Computed values

Compound & Symmetry & Case & Theory & Result \\
\hline
SbNiO$_3$ & P4mm & - & rev-vdW-DF2 & density of states within about 0.4 eV of the Fermi level 0.392 states/eV per atom \\
O2-type lithium cobaltate & - & - & LDA+U & calculated band gap 2.49 eV \\
PbHgS$_2$ & R3m & at p = 4.5 GPa & PET-MAD-S 1.6+D3(BJ) (machine-learned potential) & volume 22.1 Å³/atom \\
Li$_2$AuAgSn$_2$ & P$\bar{6}$m2 & ε$_{biax}$ = +2% in the (0001) plane & rSCAN & density of states within about 0.2 eV of the Fermi level 0.254 states/eV per atom \\